DFT results

| compound | space group | system | theory | computed band gap [eV] |
|---|---|---|---|---|
| CaTiPb₂O₆ (calcium titanium lead oxide) | P4mm | - | DFT (PBEsol) | 0.61 |
| Re2SSeTe2 | R3m | - | r2SCAN+rVV10 | 0.00 |
| Cd₇Se₆Te | C2/m | - | HSE06 hybrid DFT | 0.00 |
| Hf₂TiPd₂Ni₂P₄ | Pm | at 8 GPa | HSE06 hybrid DFT | 0.00 |
| La₂FeSn intermetallic | Pnma | - | HSE12s | 0.00 |
| Fe3Ni2 | P4/mmm | +1.6% uniaxial strain along [100] | PBEsol+DMFT | 0.00 |
| ordered Ga₀.₇₅Al₀.₂₅Se₀.₅S₀.₅ | P3m1 | +1.2% uniaxial strain along [1-100] | mTASK | 2.58 |
| Cs₂Li₄Ac₂BiSb₃ | Cm | - | HSE06 hybrid DFT | 1.19 |